OsPt4 in R-3m, rhombohedral, neutral missing Pt atom (v_Pt) (next to 12 Pt), 35-atom supercell by r2SCAN+SOC -> density of states within about 0.4 eV of the Fermi level 1.066 states/eV per atom
Nb2MoN3 in P-6m2, hexagonal by PBEsol -> density of states within about 0.4 eV of the Fermi level 0.313 states/eV per atom